Relaxed structures from a DFT study of Ru at the Σ19 (331)[1-10] symmetric tilt grain boundary in fcc Cu

They can include metastable forms and reference structures, such as a clean host or a free molecule. Learned potentials proposed many of the starting structures, and made any amorphous part.

A periodic cell (Cu223Ru), relaxed in r2SCAN with the first 40 atoms held:
224
Lattice="10.1135 0 0 5.0567 11.0209 0 0 0 23.4153" pbc="T T T"
Cu 6.321 10.588 0.041
Cu 8.849 10.588 0.041
Cu 11.377 10.588 0.041
Cu 13.906 10.588 0.041
Cu 3.793 7.366 0.924
Cu 6.321 7.366 0.924
Cu 8.849 7.366 0.924
Cu 11.377 7.366 0.924
Cu 2.528 1.456 1.102
Cu 5.057 1.456 1.102
Cu 7.585 1.456 1.102
Cu 10.113 1.456 1.102
Cu 3.793 3.481 1.735
Cu 6.321 3.481 1.735
Cu 8.849 3.481 1.735
Cu 11.377 3.481 1.735
Cu 5.057 9.271 1.764
Cu 7.585 9.271 1.764
Cu 10.113 9.271 1.764
Cu 12.641 9.271 1.764
Cu 2.528 3.761 21.651
Cu 5.057 3.761 21.651
Cu 7.585 3.761 21.651
Cu 10.113 3.761 21.651
Cu 6.321 8.992 21.681
Cu 8.849 8.992 21.681
Cu 11.377 8.992 21.681
Cu 13.906 8.992 21.681
Cu 5.057 6.966 22.313
Cu 7.585 6.966 22.313
Cu 10.113 6.966 22.313
Cu 12.641 6.966 22.313
Cu 1.264 1.856 22.492
Cu 3.793 1.856 22.492
Cu 6.321 1.856 22.492
Cu 8.849 1.856 22.492
Cu 3.793 5.078 23.374
Cu 6.321 5.078 23.374
Cu 8.849 5.078 23.374
Cu 11.377 5.078 23.374
Cu 5.056 5.631 2.31
Cu 7.585 5.631 2.314
Cu 10.113 5.631 2.315
Cu 12.641 5.631 2.315
Cu 1.262 0.13 2.717
Cu 3.791 0.13 2.715
Cu 6.32 0.13 2.715
Cu 8.848 0.13 2.717
Cu 3.791 7.699 3.34
Cu 6.319 7.698 3.34
Cu 8.847 7.697 3.34
Cu 11.376 7.697 3.341
Cu 2.527 2.159 3.482
Cu 5.056 2.158 3.48
Cu 7.585 2.159 3.482
Cu 10.112 2.16 3.48
Cu 3.792 4.25 4.115
Cu 6.32 4.25 4.115
Cu 8.848 4.251 4.113
Cu 11.377 4.25 4.113
Cu 5.055 9.692 4.285
Cu 7.585 9.692 4.282
Cu 10.112 9.692 4.281
Cu 12.64 9.692 4.282
Cu 5.056 6.261 4.924
Cu 7.584 6.262 4.927
Cu 10.112 6.264 4.933
Cu 12.641 6.262 4.927
Cu 1.262 0.695 5.141
Cu 3.792 0.695 5.138
Cu 6.32 0.694 5.138
Cu 8.851 0.694 5.14
Cu 2.528 2.758 5.846
Cu 5.056 2.763 5.847
Cu 7.584 2.758 5.846
Cu 10.112 2.759 5.848
Cu 6.321 8.263 5.857
Cu 8.848 8.26 5.856
Cu 11.378 8.26 5.857
Cu 13.904 8.263 5.858
Cu 3.79 4.821 6.566
Cu 6.321 4.82 6.566
Cu 8.847 4.817 6.557
Cu 11.378 4.818 6.557
Cu 5.056 10.27 6.787
Cu 7.581 10.273 6.779
Cu 10.112 10.267 6.775
Cu 12.643 10.274 6.778
Cu 5.056 6.836 7.432
Cu 7.581 6.836 7.436
Cu 12.646 6.837 7.438
Cu 10.113 6.838 7.455
Cu 1.26 1.27 7.581
Cu 3.793 1.266 7.571
Cu 6.318 1.266 7.571
Cu 8.85 1.27 7.581
Cu 2.532 3.348 8.216
Cu 7.579 3.347 8.216
Cu 5.055 3.356 8.221
Cu 10.112 3.354 8.219
Cu 6.321 8.829 8.368
Cu 8.843 8.836 8.358
Cu 11.383 8.838 8.359
Cu 13.905 8.83 8.369
Cu 3.795 5.379 9.002
Cu 6.317 5.379 9.002
Cu 8.828 5.359 8.983
Cu 11.397 5.36 8.983
Cu 5.054 10.908 9.384
Cu 7.57 10.921 9.366
Cu 10.111 10.924 9.364
Cu 12.652 10.921 9.365
Cu 1.254 2.03 9.972
Cu 3.787 2.016 9.957
Cu 6.32 2.016 9.956
Cu 8.854 2.03 9.972
Cu 5.054 7.262 9.951
Cu 7.569 7.265 9.978
Ru 10.112 7.259 10.033
Cu 12.653 7.265 9.98
Cu 2.533 4.033 10.605
Cu 5.054 4.026 10.608
Cu 7.576 4.033 10.604
Cu 10.111 4.064 10.6
Cu 6.304 9.184 10.777
Cu 13.911 9.185 10.777
Cu 8.813 9.252 10.757
Cu 11.402 9.255 10.758
Cu 3.801 5.915 11.671
Cu 6.303 5.915 11.671
Cu 8.813 5.885 11.716
Cu 11.403 5.885 11.716
Cu 1.27 0.431 11.753
Cu 8.845 0.432 11.754
Cu 3.795 0.464 11.771
Cu 6.321 0.465 11.772
Cu 3.789 3.628 12.636
Cu 6.329 3.628 12.635
Cu 8.853 3.591 12.621
Cu 11.378 3.591 12.622
Cu 10.111 9.543 12.783
Cu 5.055 9.552 12.815
Cu 7.582 9.551 12.808
Cu 12.641 9.551 12.809
Cu 3.792 7.519 13.445
Cu 6.32 7.519 13.444
Cu 8.853 7.522 13.438
Cu 11.373 7.522 13.438
Cu 2.531 1.726 13.505
Cu 5.058 1.744 13.502
Cu 7.584 1.726 13.506
Cu 10.115 1.712 13.492
Cu 2.529 5.361 14.024
Cu 5.057 5.369 14.025
Cu 7.585 5.361 14.024
Cu 10.114 5.353 14.016
Cu 6.324 10.863 14.438
Cu 8.857 10.864 14.425
Cu 11.37 10.864 14.425
Cu 13.904 10.863 14.439
Cu 3.794 3.305 15.06
Cu 6.319 3.304 15.06
Cu 8.851 3.303 15.051
Cu 11.377 3.303 15.051
Cu 5.058 8.842 15.196
Cu 7.589 8.842 15.189
Cu 10.115 8.844 15.183
Cu 12.64 8.842 15.19
Cu 3.792 6.755 15.825
Cu 6.323 6.755 15.825
Cu 8.851 6.754 15.817
Cu 11.377 6.754 15.817
Cu 2.53 1.306 16.001
Cu 5.056 1.304 16.005
Cu 7.582 1.306 16.002
Cu 10.114 1.307 16.002
Cu 2.529 4.745 16.632
Cu 5.057 4.749 16.633
Cu 7.586 4.745 16.633
Cu 10.114 4.747 16.628
Cu 6.322 10.31 16.861
Cu 8.848 10.31 16.857
Cu 11.378 10.31 16.857
Cu 13.905 10.31 16.861
Cu 1.265 2.744 17.565
Cu 3.794 2.744 17.568
Cu 6.319 2.743 17.568
Cu 8.848 2.743 17.565
Cu 7.585 8.25 17.561
Cu 5.057 8.251 17.562
Cu 10.113 8.252 17.557
Cu 12.642 8.25 17.561
Cu 3.792 6.193 18.271
Cu 6.322 6.193 18.271
Cu 8.85 6.194 18.267
Cu 11.378 6.194 18.267
Cu 2.529 0.741 18.501
Cu 5.056 0.738 18.502
Cu 7.584 0.741 18.501
Cu 10.113 0.739 18.5
Cu 2.528 4.178 19.135
Cu 5.057 4.179 19.135
Cu 7.585 4.178 19.135
Cu 10.113 4.178 19.131
Cu 6.32 9.749 19.302
Cu 8.848 9.748 19.3
Cu 11.377 9.748 19.3
Cu 13.905 9.748 19.302
Cu 5.056 7.661 19.932
Cu 7.584 7.662 19.932
Cu 10.112 7.662 19.93
Cu 12.641 7.661 19.932
Cu 1.263 2.186 20.077
Cu 3.793 2.186 20.078
Cu 6.32 2.185 20.078
Cu 8.849 2.185 20.077
Cu 3.791 5.638 20.7
Cu 6.321 5.639 20.7
Cu 8.849 5.638 20.698
Cu 11.377 5.638 20.698
Cu 2.528 0.118 21.102
Cu 5.056 0.118 21.104
Cu 7.585 0.118 21.103
Cu 10.113 0.118 21.104

A periodic cell (Cu223Ru), relaxed in r2SCAN with the first 40 atoms held:
224
Lattice="10.1135 0 0 5.0567 11.0209 0 0 0 23.4153" pbc="T T T"
Cu 6.321 10.588 0.041
Cu 8.849 10.588 0.041
Cu 11.377 10.588 0.041
Cu 13.906 10.588 0.041
Cu 3.793 7.366 0.924
Cu 6.321 7.366 0.924
Cu 8.849 7.366 0.924
Cu 11.377 7.366 0.924
Cu 2.528 1.456 1.102
Cu 5.057 1.456 1.102
Cu 7.585 1.456 1.102
Cu 10.113 1.456 1.102
Cu 3.793 3.481 1.735
Cu 6.321 3.481 1.735
Cu 8.849 3.481 1.735
Cu 11.377 3.481 1.735
Cu 5.057 9.271 1.764
Cu 7.585 9.271 1.764
Cu 10.113 9.271 1.764
Cu 12.641 9.271 1.764
Cu 2.528 3.761 21.651
Cu 5.057 3.761 21.651
Cu 7.585 3.761 21.651
Cu 10.113 3.761 21.651
Cu 6.321 8.992 21.681
Cu 8.849 8.992 21.681
Cu 11.377 8.992 21.681
Cu 13.906 8.992 21.681
Cu 5.057 6.966 22.313
Cu 7.585 6.966 22.313
Cu 10.113 6.966 22.313
Cu 12.641 6.966 22.313
Cu 1.264 1.856 22.492
Cu 3.793 1.856 22.492
Cu 6.321 1.856 22.492
Cu 8.849 1.856 22.492
Cu 3.793 5.078 23.374
Cu 6.321 5.078 23.374
Cu 8.849 5.078 23.374
Cu 11.377 5.078 23.374
Cu 5.056 5.627 2.315
Cu 7.584 5.63 2.309
Cu 10.113 5.63 2.308
Cu 12.642 5.63 2.309
Cu 1.264 0.127 2.716
Cu 3.792 0.13 2.718
Cu 6.319 0.13 2.718
Cu 8.847 0.128 2.716
Cu 3.793 7.697 3.336
Cu 6.318 7.697 3.337
Cu 8.848 7.699 3.339
Cu 11.376 7.698 3.339
Cu 2.528 2.154 3.488
Cu 5.056 2.156 3.488
Cu 7.584 2.155 3.488
Cu 10.112 2.153 3.468
Cu 3.791 4.243 4.12
Cu 6.321 4.244 4.12
Cu 8.845 4.247 4.108
Cu 11.381 4.246 4.108
Cu 5.055 9.687 4.281
Cu 7.585 9.69 4.282
Cu 10.113 9.694 4.286
Cu 12.639 9.689 4.282
Cu 5.055 6.256 4.921
Cu 7.58 6.26 4.918
Cu 10.113 6.253 4.914
Cu 12.645 6.26 4.917
Cu 1.264 0.684 5.141
Cu 3.791 0.689 5.149
Cu 6.321 0.689 5.15
Cu 8.848 0.685 5.141
Cu 10.112 2.751 5.808
Cu 2.526 2.75 5.86
Cu 5.056 2.75 5.86
Cu 7.585 2.75 5.86
Cu 3.79 8.26 5.853
Cu 6.32 8.26 5.853
Cu 8.851 8.253 5.853
Cu 11.373 8.253 5.853
Cu 3.793 4.814 6.564
Cu 6.315 4.814 6.565
Cu 8.836 4.825 6.553
Cu 11.387 4.825 6.552
Cu 5.055 10.258 6.781
Cu 7.59 10.255 6.784
Cu 10.111 10.261 6.791
Cu 12.633 10.254 6.783
Cu 5.055 6.834 7.427
Cu 7.579 6.836 7.428
Cu 10.112 6.827 7.427
Cu 12.645 6.835 7.428
Cu 1.276 1.232 7.584
Cu 8.833 1.232 7.585
Cu 3.794 1.253 7.595
Cu 6.315 1.252 7.597
Cu 2.551 3.346 8.232
Cu 5.054 3.347 8.229
Cu 7.557 3.345 8.231
Ru 10.111 3.343 8.232
Cu 6.319 8.83 8.369
Cu 8.849 8.819 8.372
Cu 11.375 8.819 8.373
Cu 13.905 8.831 8.369
Cu 3.793 5.378 8.998
Cu 6.314 5.378 8.999
Cu 8.834 5.395 9.012
Cu 11.386 5.394 9.011
Cu 5.053 10.893 9.395
Cu 7.588 10.885 9.401
Cu 10.11 10.887 9.4
Cu 12.632 10.885 9.402
Cu 5.053 7.26 9.949
Cu 1.276 1.998 9.998
Cu 3.793 2.013 9.979
Cu 6.312 2.014 9.98
Cu 8.829 1.998 9.998
Cu 7.572 7.265 9.952
Cu 10.109 7.256 9.953
Cu 12.646 7.265 9.95
Cu 2.525 4.04 10.613
Cu 5.052 4.039 10.608
Cu 7.578 4.04 10.613
Cu 10.109 4.05 10.641
Cu 6.31 9.171 10.785
Cu 8.844 9.154 10.79
Cu 11.369 9.152 10.791
Cu 13.903 9.17 10.786
Cu 3.788 5.931 11.665
Cu 6.314 5.931 11.665
Cu 8.838 5.94 11.672
Cu 11.376 5.941 11.672
Cu 1.264 0.415 11.778
Cu 3.786 0.421 11.754
Cu 6.329 0.42 11.754
Cu 8.852 0.413 11.778
Cu 6.32 3.65 12.637
Cu 3.793 3.65 12.637
Cu 8.845 3.657 12.651
Cu 11.381 3.657 12.651
Cu 5.055 9.541 12.818
Cu 7.583 9.541 12.817
Cu 12.64 9.542 12.817
Cu 10.111 9.558 12.814
Cu 3.791 7.522 13.449
Cu 6.32 7.521 13.449
Cu 2.528 1.747 13.475
Cu 5.057 1.741 13.474
Cu 7.586 1.746 13.475
Cu 10.114 1.75 13.489
Cu 8.852 7.529 13.454
Cu 11.372 7.53 13.454
Cu 2.529 5.383 14.03
Cu 5.056 5.38 14.031
Cu 7.583 5.384 14.031
Cu 10.113 5.383 14.029
Cu 6.321 10.882 14.427
Cu 8.847 10.883 14.425
Cu 11.38 10.882 14.425
Cu 13.906 10.882 14.427
Cu 3.794 3.312 15.052
Cu 6.321 3.312 15.052
Cu 8.848 3.311 15.06
Cu 11.379 3.311 15.06
Cu 5.058 8.857 15.198
Cu 7.584 8.857 15.197
Cu 10.114 8.86 15.198
Cu 12.644 8.857 15.197
Cu 3.793 6.769 15.83
Cu 6.321 6.769 15.831
Cu 8.848 6.768 15.83
Cu 11.378 6.768 15.83
Cu 2.529 1.318 15.994
Cu 5.057 1.317 15.993
Cu 7.585 1.317 15.995
Cu 10.113 1.316 16
Cu 2.53 4.754 16.632
Cu 5.057 4.754 16.632
Cu 7.584 4.754 16.632
Cu 10.114 4.755 16.63
Cu 6.321 10.323 16.859
Cu 8.849 10.323 16.857
Cu 11.377 10.323 16.858
Cu 13.906 10.323 16.859
Cu 1.264 2.749 17.566
Cu 3.794 2.749 17.564
Cu 6.32 2.749 17.564
Cu 8.849 2.749 17.566
Cu 5.056 8.263 17.567
Cu 7.585 8.262 17.565
Cu 10.112 8.26 17.567
Cu 12.64 8.262 17.565
Cu 3.792 6.2 18.272
Cu 6.321 6.2 18.272
Cu 8.848 6.199 18.272
Cu 11.377 6.199 18.271
Cu 2.528 0.747 18.499
Cu 5.056 0.746 18.499
Cu 7.584 0.747 18.499
Cu 10.113 0.746 18.503
Cu 2.529 4.182 19.133
Cu 5.057 4.183 19.134
Cu 7.584 4.182 19.133
Cu 10.113 4.182 19.132
Cu 6.32 9.755 19.303
Cu 8.848 9.754 19.301
Cu 11.376 9.754 19.301
Cu 13.904 9.755 19.303
Cu 5.055 7.665 19.934
Cu 7.584 7.665 19.933
Cu 10.111 7.665 19.934
Cu 12.64 7.665 19.933
Cu 1.264 2.189 20.078
Cu 3.793 2.189 20.077
Cu 6.32 2.188 20.077
Cu 8.848 2.189 20.078
Cu 3.792 5.64 20.699
Cu 6.32 5.64 20.699
Cu 8.848 5.639 20.7
Cu 11.377 5.64 20.699
Cu 2.529 0.12 21.103
Cu 5.056 0.119 21.102
Cu 7.584 0.12 21.103
Cu 10.113 0.119 21.107

A periodic cell (Cu223Ru), relaxed in r2SCAN with the first 40 atoms held:
224
Lattice="10.1135 0 0 5.0567 11.0209 0 0 0 23.4153" pbc="T T T"
Cu 6.321 10.588 0.041
Cu 8.849 10.588 0.041
Cu 11.377 10.588 0.041
Cu 13.906 10.588 0.041
Cu 3.793 7.366 0.924
Cu 6.321 7.366 0.924
Cu 8.849 7.366 0.924
Cu 11.377 7.366 0.924
Cu 2.528 1.456 1.102
Cu 5.057 1.456 1.102
Cu 7.585 1.456 1.102
Cu 10.113 1.456 1.102
Cu 3.793 3.481 1.735
Cu 6.321 3.481 1.735
Cu 8.849 3.481 1.735
Cu 11.377 3.481 1.735
Cu 5.057 9.271 1.764
Cu 7.585 9.271 1.764
Cu 10.113 9.271 1.764
Cu 12.641 9.271 1.764
Cu 2.528 3.761 21.651
Cu 5.057 3.761 21.651
Cu 7.585 3.761 21.651
Cu 10.113 3.761 21.651
Cu 6.321 8.992 21.681
Cu 8.849 8.992 21.681
Cu 11.377 8.992 21.681
Cu 13.906 8.992 21.681
Cu 5.057 6.966 22.313
Cu 7.585 6.966 22.313
Cu 10.113 6.966 22.313
Cu 12.641 6.966 22.313
Cu 1.264 1.856 22.492
Cu 3.793 1.856 22.492
Cu 6.321 1.856 22.492
Cu 8.849 1.856 22.492
Cu 3.793 5.078 23.374
Cu 6.321 5.078 23.374
Cu 8.849 5.078 23.374
Cu 11.377 5.078 23.374
Cu 5.057 5.627 2.313
Cu 7.585 5.627 2.312
Cu 10.112 5.629 2.309
Cu 12.642 5.629 2.309
Cu 1.263 0.131 2.71
Cu 3.792 0.129 2.716
Cu 6.32 0.128 2.715
Cu 8.847 0.128 2.716
Cu 3.793 7.694 3.338
Cu 6.32 7.69 3.341
Cu 8.847 7.695 3.337
Cu 11.377 7.696 3.336
Cu 2.527 2.153 3.483
Cu 5.058 2.155 3.483
Cu 7.583 2.155 3.483
Cu 10.112 2.154 3.483
Cu 3.793 4.242 4.12
Cu 6.321 4.244 4.12
Cu 8.848 4.242 4.12
Cu 11.377 4.244 4.104
Cu 5.06 9.689 4.275
Cu 7.58 9.689 4.276
Cu 10.112 9.689 4.281
Cu 12.641 9.688 4.281
Cu 5.055 6.253 4.927
Cu 7.586 6.253 4.926
Cu 10.11 6.253 4.913
Cu 12.645 6.252 4.914
Cu 1.263 0.682 5.138
Cu 3.793 0.684 5.139
Cu 6.321 0.688 5.143
Cu 8.848 0.684 5.14
Cu 2.529 2.746 5.846
Cu 10.111 2.747 5.847
Cu 3.799 8.261 5.846
Cu 8.841 8.261 5.847
Cu 11.377 8.252 5.844
Cu 5.056 2.751 5.854
Cu 7.585 2.751 5.854
Cu 6.32 8.255 5.856
Cu 11.377 4.803 6.537
Cu 3.793 4.809 6.572
Cu 6.32 4.811 6.572
Cu 8.848 4.809 6.571
Cu 5.054 10.26 6.779
Cu 7.584 10.259 6.779
Cu 10.116 10.252 6.78
Cu 12.636 10.252 6.78
Cu 5.058 6.825 7.434
Cu 7.582 6.825 7.433
Cu 10.099 6.84 7.41
Cu 12.656 6.84 7.41
Cu 1.262 1.248 7.574
Cu 3.798 1.247 7.573
Cu 8.84 1.246 7.574
Cu 6.319 1.254 7.582
Cu 2.543 3.318 8.218
Cu 5.06 3.344 8.226
Cu 7.58 3.343 8.227
Cu 10.097 3.317 8.219
Cu 6.32 8.823 8.366
Cu 8.844 8.824 8.366
Cu 11.377 8.811 8.366
Cu 13.91 8.825 8.366
Cu 3.809 5.369 9.018
Cu 6.319 5.369 9.011
Cu 8.831 5.37 9.016
Ru 11.377 5.363 9.018
Cu 5.056 10.891 9.378
Cu 7.581 10.891 9.378
Cu 10.113 10.878 9.378
Cu 12.636 10.877 9.378
Cu 1.261 1.996 9.957
Cu 3.803 1.987 9.954
Cu 6.318 1.994 9.96
Cu 8.833 1.988 9.955
Cu 5.057 7.263 9.957
Cu 7.577 7.263 9.957
Cu 10.088 7.288 9.967
Cu 12.66 7.289 9.967
Cu 2.551 3.977 10.642
Cu 5.059 4.01 10.619
Cu 7.577 4.011 10.619
Cu 10.084 3.979 10.642
Cu 6.315 9.172 10.782
Cu 8.831 9.188 10.782
Cu 11.371 9.175 10.783
Cu 13.912 9.189 10.782
Cu 11.372 5.906 11.645
Cu 3.79 5.916 11.667
Cu 6.314 5.92 11.662
Cu 8.839 5.916 11.667
Cu 1.264 0.426 11.756
Cu 3.789 0.438 11.763
Cu 6.322 0.424 11.762
Cu 8.853 0.439 11.765
Cu 3.809 3.648 12.666
Cu 8.834 3.649 12.667
Cu 6.322 3.652 12.654
Cu 11.378 3.653 12.654
Cu 5.057 9.553 12.814
Cu 7.581 9.552 12.814
Cu 10.107 9.551 12.809
Cu 12.643 9.551 12.808
Cu 3.792 7.524 13.439
Cu 6.319 7.525 13.439
Cu 8.846 7.524 13.439
Cu 11.376 7.518 13.43
Cu 2.528 1.747 13.482
Cu 5.062 1.739 13.488
Cu 7.58 1.739 13.489
Cu 10.115 1.747 13.483
Cu 2.527 5.385 14.033
Cu 5.056 5.386 14.033
Cu 7.586 5.387 14.033
Cu 10.114 5.385 14.032
Cu 6.321 10.882 14.428
Cu 8.848 10.881 14.426
Cu 11.377 10.873 14.427
Cu 13.906 10.881 14.427
Cu 3.792 3.311 15.067
Cu 6.321 3.313 15.062
Cu 8.85 3.31 15.068
Cu 11.378 3.315 15.062
Cu 5.057 8.854 15.192
Cu 7.586 8.854 15.192
Cu 10.114 8.852 15.188
Cu 12.642 8.852 15.189
Cu 3.793 6.769 15.83
Cu 6.321 6.769 15.827
Cu 8.85 6.769 15.83
Cu 11.377 6.77 15.829
Cu 2.528 1.316 15.997
Cu 5.057 1.314 15.999
Cu 7.585 1.313 15.999
Cu 10.113 1.315 15.998
Cu 2.529 4.758 16.637
Cu 5.057 4.757 16.634
Cu 7.586 4.757 16.634
Cu 10.114 4.758 16.637
Cu 6.321 10.319 16.855
Cu 8.849 10.319 16.857
Cu 11.377 10.32 16.855
Cu 13.905 10.319 16.857
Cu 1.264 2.75 17.565
Cu 3.793 2.749 17.569
Cu 6.321 2.749 17.567
Cu 8.849 2.748 17.569
Cu 5.057 8.26 17.564
Cu 7.584 8.26 17.564
Cu 10.113 8.262 17.562
Cu 12.641 8.262 17.562
Cu 3.793 6.202 18.273
Cu 6.321 6.2 18.272
Cu 8.849 6.202 18.274
Cu 11.377 6.201 18.274
Cu 2.527 0.744 18.498
Cu 5.056 0.744 18.501
Cu 7.584 0.744 18.501
Cu 10.113 0.744 18.497
Cu 2.528 4.182 19.135
Cu 5.056 4.183 19.134
Cu 7.585 4.183 19.134
Cu 10.113 4.182 19.136
Cu 6.32 9.754 19.3
Cu 8.847 9.753 19.301
Cu 11.376 9.754 19.3
Cu 13.906 9.753 19.302
Cu 5.056 7.665 19.934
Cu 7.583 7.665 19.934
Cu 10.112 7.666 19.933
Cu 12.641 7.666 19.933
Cu 1.264 2.187 20.077
Cu 3.792 2.187 20.078
Cu 6.321 2.189 20.078
Cu 8.85 2.187 20.078
Cu 3.792 5.64 20.7
Cu 6.32 5.64 20.7
Cu 8.848 5.641 20.7
Cu 11.377 5.641 20.7
Cu 2.528 0.119 21.102
Cu 5.055 0.119 21.105
Cu 7.585 0.119 21.104
Cu 10.113 0.119 21.102

A slab (Cu223Ru, net moment 0.5 μB), relaxed in r2SCAN with the first 40 atoms held:
224
Lattice="10.1135 0 0 5.0567 11.0209 0 0 0 35.09" pbc="T T F"
Cu 2.552 3.727 16.193
Cu 5.08 3.727 16.193
Cu 7.609 3.727 16.193
Cu 10.136 3.727 16.193
Cu 6.344 9.017 16.222
Cu 8.873 9.017 16.222
Cu 11.401 9.017 16.222
Cu 13.929 9.017 16.222
Cu 5.08 7.002 16.866
Cu 7.609 7.002 16.866
Cu 10.136 7.002 16.866
Cu 12.665 7.002 16.866
Cu 1.288 1.802 16.977
Cu 3.816 1.802 16.977
Cu 6.344 1.802 16.977
Cu 8.873 1.802 16.977
Cu 3.816 5.092 17.889
Cu 6.344 5.092 17.889
Cu 8.873 5.092 17.889
Cu 11.401 5.092 17.889
Cu 6.344 10.6 18.014
Cu 8.873 10.6 18.014
Cu 11.401 10.6 18.014
Cu 13.929 10.6 18.014
Cu 3.816 7.354 18.901
Cu 6.344 7.354 18.901
Cu 8.873 7.354 18.901
Cu 11.401 7.354 18.901
Cu 2.552 1.525 19.023
Cu 5.08 1.525 19.023
Cu 7.609 1.525 19.023
Cu 10.136 1.525 19.023
Cu 3.816 3.534 19.698
Cu 6.344 3.534 19.698
Cu 8.873 3.534 19.698
Cu 11.401 3.534 19.698
Cu 5.08 9.261 19.727
Cu 7.609 9.261 19.727
Cu 10.136 9.261 19.727
Cu 12.665 9.261 19.727
Cu 5.086 5.941 6.375
Cu 1.295 0.414 6.465
Cu 3.82 0.424 6.466
Cu 6.349 0.424 6.466
Cu 8.874 0.414 6.465
Cu 7.631 5.92 6.483
Cu 10.142 5.927 6.473
Cu 12.653 5.918 6.483
Cu 3.8 3.869 7.117
Cu 6.369 3.872 7.117
Cu 8.888 3.897 7.16
Cu 11.396 3.895 7.158
Cu 5.085 9.438 7.175
Cu 7.62 9.437 7.178
Cu 10.141 9.434 7.173
Cu 12.662 9.437 7.179
Cu 3.811 7.455 7.943
Cu 6.358 7.455 7.944
Cu 2.547 1.906 7.953
Cu 5.084 1.905 7.96
Cu 7.62 1.907 7.953
Cu 10.14 1.903 7.954
Cu 8.882 7.443 7.961
Cu 11.401 7.442 7.962
Ru 5.082 5.357 8.736
Cu 2.522 5.359 8.827
Cu 7.643 5.36 8.828
Cu 10.14 5.365 8.826
Cu 6.345 10.873 8.839
Cu 8.877 10.885 8.84
Cu 11.402 10.885 8.841
Cu 13.934 10.874 8.839
Cu 3.808 3.294 9.622
Cu 6.356 3.294 9.623
Cu 8.878 3.304 9.619
Cu 11.4 3.304 9.618
Cu 5.082 8.846 9.643
Cu 7.613 8.853 9.641
Cu 10.14 8.856 9.645
Cu 12.666 8.853 9.642
Cu 3.812 6.825 10.446
Cu 6.353 6.826 10.447
Cu 8.879 6.826 10.444
Cu 11.4 6.826 10.444
Cu 2.55 1.288 10.462
Cu 5.083 1.291 10.467
Cu 7.615 1.288 10.462
Cu 10.14 1.29 10.458
Cu 2.553 4.756 11.241
Cu 5.083 4.757 11.243
Cu 7.612 4.755 11.242
Cu 10.139 4.758 11.237
Cu 6.343 10.3 11.306
Cu 8.874 10.307 11.306
Cu 11.405 10.307 11.307
Cu 13.936 10.301 11.306
Cu 1.291 2.721 12.087
Cu 3.817 2.717 12.092
Cu 6.348 2.717 12.092
Cu 8.874 2.72 12.087
Cu 5.082 8.283 12.101
Cu 7.612 8.291 12.098
Cu 10.139 8.291 12.101
Cu 12.666 8.291 12.098
Cu 3.816 6.216 12.86
Cu 6.348 6.218 12.861
Cu 8.874 6.218 12.855
Cu 11.404 6.217 12.855
Cu 2.551 0.712 12.975
Cu 5.082 0.71 12.976
Cu 7.612 0.712 12.974
Cu 10.138 0.718 12.969
Cu 2.555 4.17 13.686
Cu 5.083 4.171 13.688
Cu 7.61 4.171 13.685
Cu 10.139 4.172 13.685
Cu 6.344 9.75 13.807
Cu 8.875 9.749 13.811
Cu 11.403 9.748 13.811
Cu 13.933 9.749 13.807
Cu 5.083 7.677 14.489
Cu 7.611 7.679 14.487
Cu 10.14 7.675 14.486
Cu 12.669 7.678 14.486
Cu 1.29 2.161 14.575
Cu 3.818 2.157 14.575
Cu 6.348 2.158 14.576
Cu 8.876 2.161 14.575
Cu 3.817 5.635 15.272
Cu 6.346 5.635 15.273
Cu 8.874 5.634 15.27
Cu 11.403 5.634 15.271
Cu 2.552 0.102 15.589
Cu 5.082 0.104 15.592
Cu 7.61 0.102 15.593
Cu 10.138 0.104 15.588
Cu 5.08 5.649 20.299
Cu 7.609 5.649 20.298
Cu 10.137 5.648 20.298
Cu 12.665 5.649 20.299
Cu 1.289 0.157 20.624
Cu 3.817 0.157 20.624
Cu 6.345 0.157 20.624
Cu 8.873 0.157 20.623
Cu 3.814 7.695 21.319
Cu 6.343 7.695 21.319
Cu 8.87 7.695 21.319
Cu 11.399 7.695 21.319
Cu 2.551 2.192 21.416
Cu 5.079 2.192 21.416
Cu 7.607 2.192 21.415
Cu 10.136 2.191 21.416
Cu 3.814 4.27 22.094
Cu 6.342 4.27 22.094
Cu 8.87 4.269 22.095
Cu 11.399 4.269 22.095
Cu 5.078 9.71 22.214
Cu 7.607 9.71 22.215
Cu 10.135 9.71 22.215
Cu 12.663 9.71 22.215
Cu 5.078 6.258 22.921
Cu 7.606 6.258 22.921
Cu 10.135 6.257 22.919
Cu 12.663 6.258 22.921
Cu 1.286 0.733 23.04
Cu 3.814 0.733 23.041
Cu 6.343 0.734 23.041
Cu 8.87 0.734 23.041
Cu 2.551 2.804 23.804
Cu 5.079 2.804 23.803
Cu 7.607 2.804 23.803
Cu 10.136 2.804 23.803
Cu 3.815 8.26 23.814
Cu 6.343 8.26 23.814
Cu 8.872 8.26 23.815
Cu 11.4 8.259 23.815
Cu 3.814 4.83 24.587
Cu 6.343 4.83 24.587
Cu 8.871 4.83 24.587
Cu 11.4 4.83 24.587
Cu 5.079 10.302 24.664
Cu 7.608 10.301 24.665
Cu 10.135 10.301 24.665
Cu 12.663 10.301 24.664
Cu 5.079 6.824 25.436
Cu 7.607 6.824 25.436
Cu 10.136 6.823 25.435
Cu 12.664 6.824 25.436
Cu 1.287 1.327 25.457
Cu 3.816 1.327 25.458
Cu 6.343 1.327 25.458
Cu 8.872 1.327 25.457
Cu 2.55 3.383 26.228
Cu 5.079 3.383 26.228
Cu 7.607 3.383 26.229
Cu 10.135 3.383 26.228
Cu 6.343 8.856 26.262
Cu 8.872 8.855 26.263
Cu 11.4 8.856 26.263
Cu 13.928 8.856 26.262
Cu 3.815 5.426 27.103
Cu 6.343 5.426 27.103
Cu 8.871 5.426 27.104
Cu 11.4 5.426 27.104
Cu 5.08 10.937 27.14
Cu 7.609 10.936 27.14
Cu 10.137 10.936 27.141
Cu 12.665 10.936 27.14
Cu 1.287 1.922 27.894
Cu 3.816 1.922 27.895
Cu 6.344 1.922 27.895
Cu 8.872 1.922 27.894
Cu 5.08 7.402 27.91
Cu 7.608 7.402 27.911
Cu 10.136 7.402 27.911
Cu 12.665 7.402 27.911
Cu 2.551 3.932 28.594
Cu 5.08 3.931 28.594
Cu 7.608 3.932 28.595
Cu 10.137 3.931 28.594
Cu 6.345 9.418 28.613
Cu 8.874 9.417 28.614
Cu 11.402 9.417 28.614
Cu 13.931 9.418 28.613
